Computed values

- one La interstitial in porous carbon-doped oxide (SiCOH) with a methyl-to-Si ratio of 2/3, charge 0, mean over cells' lowest sites: DFT-r2SCAN (remark: this method missed its lab check; the glass is a bond-switching model) first-neighbour distance of the La atom 2.19 Å